Calculated properties

At the r2SCAN+rVV10 level, La3HgO (Imma) shows a density of 8.26 g/cm³, an energy above competing phases of -7 meV/atom, a cohesive energy of 4.78 eV/atom and a states at Fermi level of 0.52 per eV per atom.
At the r2SCAN level, CoNi6Al (P4/mmm) shows a net moment of 0.66 μB per atom.